With r2SCAN on HSE06 geometries, we obtain for Si on Al's site next to Zr on Al's site in wurtzite AlN in P63mc (charge 0, spin 1, about C1 symmetry, nucleus: Al with 4 N at 1.83 to 1.90 Å, 3.21 Å from the atom with the most spin) (remark: the isotropic part lacks core polarization) an isotropic ²⁷Al hyperfine coupling a of 16.1 MHz and an axial ²⁷Al hyperfine coupling b (A∥ = a + 2b) of 0.81 MHz.
Calculations on the complex formed by interstitial H and interstitial H (H_{i}–H_{i}) in θ-alumina (charge -1, spin 1/2, about C1 symmetry, nucleus: Al with 4 O at 1.76 to 1.83 Å and 1 H at 2.00 Å, 2.0 Å from the atom with the most spin) with DD-PBE0 on HSE06 geometries (remark: this charge is never the stable one; the isotropic part lacks core polarization) yield an isotropic ²⁷Al hyperfine coupling a of 9.09 MHz and an axial ²⁷Al hyperfine coupling b (A∥ = a + 2b) of 7.67 MHz.